Computed values

crystal  system  functional  remark  reaction barrier [eV]  transition-state energy relative to the adsorbed products [eV]  overall barrier for reaction and desorption, taken as the largest uphill energy difference from any earlier to any later state [eV]
a-SiO2 surface with an areal OH density of 4.1 × 10¹⁴ cm⁻²  reaction O-H* + O-Zr(NEt2)3* → (O)2Zr(NEt2)2* + HNEt2 (later ligand exchange; following O-H* + Zr(NEt2)4 → O-Zr(NEt2)3* + HNEt2; the grafted Zr is bonded to one O of the surface), computational cell spanning 1.45 nm^2  r2SCAN+rVV10  this method missed its lab check on barriers; may be largely strain; one patch of a glass that a learned potential made  0.08  0.66  0.51